Within r2SCAN, S_i in La-Ag-In compound La2AgIn8 (No. 123) (remark: with one In atom pushed out of its site, with the framework broken) is found to have a binding energy of a single interstitial S atom of 1.62 eV.
Within r2SCAN, S_i in hafnium germanide Hf3Ge2 (No. 127) is found to have a binding energy of a single interstitial S atom of 2.17 eV, a relaxation volume of one S interstitial of 12.5 Å3 and a ΔM_tot of the cell on adding one S atom of 0.00 μ_B.
S_i in Sc6Sb5Te (No. 12) was studied in r²SCAN+rVV10 (remark: with the framework broken), where its binding energy of a single interstitial S atom equals -0.88 eV.
S_i in Sc8CN3 (No. 166) was studied in r2SCAN, where its binding energy of a single interstitial S atom equals 4.17 eV, its relaxation volume of one S interstitial equals 13.3 Å3 and its ΔM_tot of the cell on adding one S atom equals 0.00 μ_B.
Within r2SCAN, S_i in ordered PbZr0.5Ti0.5O3 (No. 99) (remark: with one O atom pushed out of its site) is found to have a binding energy of a single interstitial S atom of -2.88 eV and a relaxation volume of one S interstitial of 17.4 Å3.